{"formula": "biaxially strained Cl-covered Si(001)-(2×1), ε = −1.5%", "case": "reaction SiCl2(g) + Cl* → SiCl3* (insertion in a surface bond) at a surface Si atom, 2.29 nm² cell", "xc": "transition-state theory on rev-vdW-DF2//r²SCAN+rVV10", "remark": "not checked against measurements", "decadic logarithm of the rate per available site in 1/s, from the gas phase over the barrier, at 1 Torr and 400 °C": -0.7, "decadic logarithm of the rate per available site in 1/s, from the gas phase over the barrier, at 1 Torr and 600 °C": -0.3, "decadic logarithm of the rate per available site in 1/s, from the gas phase over the barrier, at 1 Torr and 800 °C": 0.1, "decadic logarithm of the rate per available site in 1/s, from the gas phase over the barrier, at 1 Torr and 1000 °C": 0.4, "log k (base 10, s⁻¹) referenced to the adsorbed state, T = 400 °C": 8.3, "log k (base 10, s⁻¹) referenced to the adsorbed state, T = 600 °C": 9.0}
{"formula": "dried amorphous SiO2 surface with strained, exposed Si and a free OH density of 1.4 nm⁻²", "case": "Si atom (in C4H13N2Si; bonded to H and 2 N, and to O of the surface) of reacted SiH(NMe2)3 (split into C4H13N2Si (on O) and C2H6N (on Si)), coverage 0.69 per nm²", "xc": "HSE06 ΔSCF on r²SCAN+rVV10 geometries", "remark": "not checked against measurements; one small patch, and a learned potential made the glass; the surface is metastable, as it has a lower form; other products may be lower", "core-level Si 2p3/2 binding-energy shift (relative to Si bonded to H and 3 N in gaseous SiH(NMe2)3) [eV]": 0.97}
{"formula": "a-InGaZnO4 obtained at a quenching rate of 270 K ps⁻¹", "case": "Ga atom (neighbours O at 1.85, 1.87, 1.96 and 2.06 Å; H at 1.67 Å; nearest metal Zn at 2.82 Å; 1.67 Å from the defect) at interstitial H (charge -1; as H on metal; nearest metals Ga at 1.7 Å, Ga at 1.8 Å, Ga at 2.5 Å, In at 2.8 Å and Ga at 3.2 Å)", "xc": "r2SCAN meta-GGA", "remark": "such values missed their lab check; a learned potential made the glass; usually not the lowest form at this charge; includes a lasting rearrangement of the glass", "⁷¹Ga quadrupole coupling constant (C_Q) [MHz]": 7.3, "electric-field-gradient (EFG) asymmetry η": 0.62}
{"formula": "SiH-covered Sc/Si-terminated ScSi(010) (c < a < b setting)", "case": "1.16 nm² cell", "xc": "r²SCAN+rVV10//rev-vdW-DF2", "remark": "not checked against measurements; lies above a mixture of thinner and denser layers in rev-vdW-DF2", "ΔE_f per adsorbate at 5.2 nm^-2 vs. SiH4(g) and H2(g), mean [eV]": -0.39}
{"formula": "Pca2_1 HfO2 (101) slab in vacuum (4 cation layers)", "case": "polar axis c, 1×2 cell, with 1 × (O²⁻ added on the positive face and O²⁻ taken off on the negative face) per 73 Å² cell", "xc": "r²SCAN+rVV10", "remark": "not checked against measurements; it may have no barrier to the lower form; only metastable", "longitudinal surface stress along the 5.01 Å edge of the surface cell (negative if compressive) [N/m]": -0.73, "in-plane surface stress normal to the 5.01 Å lattice vector (positive = tensile) [N/m]": 5.95, "absolute shear surface stress along the 5.01 Å lattice vector [N/m]": 1.04}
{"formula": "polar orthorhombic (Pca21) Hf0.5Zr0.5O2 with Al on 12.5% of the cation sites and W on 6.25% of the cation sites", "case": "stress-free, one quasi-random Hf13Zr13Al4W2O64 cell", "xc": "r²SCAN+rVV10", "Born effective charge Z* of Al (average) [e]": 3.46, "Born effective charge Z* of Hf (average) [e]": 5.23, "Born effective charge Z* of Zr (average) [e]": 5.30, "Born effective charge Z* of W (average) [e]": 6.65, "Born effective charge Z* of O (average) [e]": -2.56}
{"formula": "monoclinic ZrO2 (P21/c)", "case": "clamped to the polar phase's (011) plane at -2% biaxial strain, in its own lowest orientation", "xc": "r²SCAN+rVV10", "remark": "not checked against measurements", "direction-averaged clamped-strain static permittivity": 21.6, "static permittivity normal to the film (at fixed strain, with its long axis at about 45° to the film's normal, its twofold axis in the film's plane and the normal within its acute angle)": 19.6, "mean high-frequency relative permittivity": 4.86, "lowest principal low-frequency permittivity at constant strain, electronic plus ionic": 16.8, "second-largest principal static permittivity at constant strain": 22.3, "ε_max^S (static, largest principal value)": 25.8}
{"formula": "(0001)-oriented β-Si3N4 with surface concentrations of 6.0 × 10¹⁴ NH2/cm² and 6.0 × 10¹⁴ NH/cm²", "case": "Hf atom (in C2H11AlHfN3; bonded to 3 N, and to 4 N of the surface) of the adsorbed product of the step Hf-N-H* + AlMe3 → Hf-N-AlMe2* + CH4 (earlier: HfCl4 binds at N-H and loses Cl as HCl, then NH3 replaces the grafted group's Cl with NH2, releasing HCl (three times)), coverage 0.67 per nm²", "xc": "r²SCAN on r²SCAN+rVV10 geometries", "remark": "the product may have lower forms", "ground-state q_Bader(Hf) [e]": 2.45, "Bader charge of Hf with the core hole (hole charge included) [e]": 2.49, "change in adsorbate Bader electron population from the ground state to the core-hole state (overestimates electron transfer)": 0.43}
{"formula": "the reaction Mo(acac)* → Mo* + acac* on Mo(110)", "case": "acac: acetylacetonate", "xc": "optB88-vdW//rev-vdW-DF2", "remark": "this method puts whole depositions too far uphill", "energy change of the surface reaction, each species adsorbed on its own [eV]": -0.21}
{"formula": "NH2 adsorbed on Ru(0001) precovered with 1.3 dmpd per nm²", "case": "1.59 nm² cell, dmpd: 2,4-dimethylpentadienyl", "xc": "RPBE//rev-vdW-DF2", "remark": "the same calculation in rev-vdW-DF2 missed its lab check on clean surfaces", "formation energy relative to NH3(g) and H2(g) [eV]": -0.06}
{"formula": "oxygen-doped wurtzite GaN (12.5% of the anion sites) with 4.17% compensating cation vacancies", "case": "stress-free, Ga46N42O6 cell", "xc": "DFT-LDA", "remark": "not checked against measurements", "unit-cell parameter a [Å]": 3.152, "c-axis length [Å]": 5.132}
{"formula": "wet-etch step in which aqueous OH⁻ and N(CH3)4⁺ together break the Si-O bond of the SiO2 model Si(OH)3-OSi(OH)3", "case": "3 further explicit waters, etchant at 1 mol/L, its parts already together, associative path", "xc": "LC-ωPBE-D3(BJ)/SMD//B3LYP-D4", "remark": "this method missed its lab check", "activation free energy at 25 °C (largest rise from the reactants or any earlier minimum) [kJ mol⁻¹]": 55.7, "common logarithm of the transition-state theory (TST) rate per bond per second with 1 molar pre-associated etchant at 25 °C": 3.0}
{"formula": "SiF/Rh(111)", "case": "1.01 nm² cell", "xc": "rev-vdW-DF2", "remark": "the surface itself rearranges", "work function of the adsorbate-covered surface at 11.9 per nm² [eV]": 6.23, "mean Bader charge per adsorbate at 11.9 per nm² [e]": 0.76}
{"formula": "the gas-phase reaction TiF4(AsH3) → TiF4 + AsH3", "xc": "r²SCAN-D4//PBE0-D3(BJ)", "remark": "not checked against measurements", "bond dissociation enthalpy (BDE) at 298 K [kJ mol⁻¹]": 11.8}
{"formula": "amorphous Al2O3 surface with an OH density of 7.2 nm⁻²", "case": "reaction MoCl5 → MoCl4* + Cl* at a full inhibitor layer of methanethiol (bound by MeSH + OH* → CH3S* + H2O; 4.5 per nm²), 1.11 nm² cell, gas at 10 Pa", "xc": "transition-state theory on r²SCAN+rVV10", "remark": "not checked against measurements; from a constrained structure, not a true saddle; one patch of a glass that a learned potential made; the slab has a lower form; with estimated vibrations", "log10(ν / s⁻¹) of the reaction out of the adsorbed state at 400 °C": 13.2, "log k (base 10, k in s⁻¹) for the surface reaction from the adsorbed state at 400 °C": -1.7}
{"formula": "gaseous InCl2(Me-amd)", "case": "name: dichloro(N,N'-dimethylacetamidinato)indium", "xc": "r²SCAN-D4//ωB97X-D3(BJ)", "remark": "not checked against measurements", "VIE [eV]": 8.27, "IE_ad [eV]": 7.89, "EA_adiab [eV]": 1.21, "vertical detachment energy (VDE) of the anion [eV]": 2.49}
{"formula": "gas-phase dissociative electron attachment e⁻ + PhCOOH → Ph⁻ + HOCO", "case": "parent molecule: benzoic acid", "xc": "r²SCAN-D4//ωB97X-D3(BJ)", "remark": "not checked against measurements", "thermodynamic energy threshold E_thr at 0 K [eV]": 3.50}
{"formula": "clean (111) facet of Pt", "case": "reaction HfCp2Me2 → Hf(C5H5)Me2* + C5H5* (HfCp2Me2 = bis(cyclopentadienyl)dimethylhafnium), 1.07 nm² cell", "xc": "optB88-vdW//r²SCAN+rVV10", "remark": "not checked against measurements; its electronic state is in doubt", "reaction energy with the products still adsorbed, referenced to the separated reactants [eV]": -2.00}
{"formula": "pristine C54-TiSi2(001)", "case": "tricarbonyl(trimethylenemethane)ruthenium adsorbed on a full inhibitor layer of 3-hexyne (bound by hexyne → C6H9* + H*; 2.6 per nm²), 1.57 nm² cell", "xc": "optB88-vdW//r²SCAN+rVV10", "remark": "not checked against measurements; the slab has a lower form", "energy of molecular adsorption, with negative values meaning bound [eV]": -0.53}
{"formula": "HF on an a-Ta2O5 surface with an OH density of 4.7 nm⁻²", "case": "coverage 0.79 per nm², intact", "xc": "rev-vdW-DF2//r²SCAN+rVV10", "remark": "not checked against measurements; one small patch, and a learned potential made the glass; the surface is metastable, as it has a lower form", "energy of adsorption, negative when adsorption is favorable [eV]": -0.86}
{"formula": "beta-Ga2O3", "sg": "C2/m", "case": "S on O's site, charge +2, on the O site with 3 Ga at 1.84 to 1.94 Å", "xc": "r2SCAN meta-GGA", "net atomic charge from Bader analysis for one O atom 4.3 Å from the center of the defect [e]": -1.29, "net atomic charge from Bader analysis for one Ga atom 4.3 Å from the center of the defect [e]": 1.96}
{"formula": "amorphous indium zinc oxide with an atomic In:Zn ratio of 1:5", "case": "Zn atom (bonded to 4 O; 1.86 Å from the defect) at an O vacancy (charge +2; the missing O was bonded to 4 Zn; nearest metals Zn at 1.9 Å, Zn at 2.3 Å, Zn at 2.3 Å, Zn at 2.6 Å and Zn at 3.1 Å)", "xc": "HSE06 on r²SCAN geometries", "remark": "such values missed their lab check; a learned potential made the glass", "⁶⁷Zn quadrupole coupling constant (C_Q) [MHz]": -37.2}
{"formula": "Si replacing Hf near the interface of an amorphous HfO2 layer on amorphous InGaZnO4", "case": "2.5 Å into the amorphous HfO2 from interface 2, at a site bonded to 6 O", "xc": "HISS", "remark": "one site in one model; a metastable level in HSE06; includes a wider rearrangement of the stack; the same calculation in HSE06 missed its lab check", "+1/0 CTL referenced to the VBM of amorphous InGaZnO4 [eV]": 1.28}
{"formula": "the aqueous cleavage of the Si-Ge bond of SiH2F-GeH3 (a cluster model of SiGe) by OH⁻", "case": "3 further explicit waters, etchant at 1 mol/L, associative path", "xc": "ωB97M-V/SMD//B3LYP-D4", "remark": "this method missed its lab check", "G_rel of the reactant complex (RC) at 25 °C, with the infinitely separated reactants set to zero [kJ mol⁻¹]": 34.7, "Gibbs free energy at 25 °C of adduct intermediate Int1 referenced to the infinitely separated reactants [kJ mol⁻¹]": -23.2, "ΔG of TS2 vs. separated reactants (Si–Ge cleavage, 25 °C) [kJ mol⁻¹]": -21.2, "relative free energy of the bond-cleaved second intermediate bearing a new group on its center (25 °C, sum of isolated reactants set to zero) [kJ mol⁻¹]": -33.3, "G_rel of the 3rd TS (H transfer, T = 25 °C, zero at separated reactants) [kJ mol⁻¹]": -27.2, "Gibbs free energy of the product complex relative to the separated reactants at 25 °C [kJ mol⁻¹]": -106.3}